DFT results

Within PBEsol+DMFT, IrCoGeO6 (space group P-31m) is found to have a largest long-lived d-shell local moment in the paramagnetic state of 0.000 μ_B, an instantaneous d-shell moment (maximum over sites) of 1.084 μ_B and a ratio of the quasiparticle effective mass to the band mass of 1.005.
Within PBEsol+DMFT, NbTi$_{3}$O$_{8}$ (space group Pmm2, No. 25) is found to have a largest long-lived d-shell local moment in the paramagnetic state of 0.116 μ_B and an instantaneous d-shell moment (maximum over sites) of 1.363 μ_B.
Within PBEsol+DMFT, a $\mathrm{Li_{Al}}$ center in manganese aluminum (space group Pm-3m, No. 221) (1 in 16) is found to have a largest long-lived d-shell local moment in the paramagnetic state of 2.329 μ_B and an instantaneous d-shell moment (maximum over sites) of 2.786 μ_B.
Within PBEsol+DMFT, a $\mathrm{V_{O}}^{0}$ center (site 2 of 3) in KCr$_{3}$O$_{8}$ (space group P-1, No. 2) (36-atom cell) is found to have a largest long-lived d-shell local moment in the paramagnetic state of 2.816 μ_B and an instantaneous d-shell moment (maximum over sites) of 3.001 μ_B.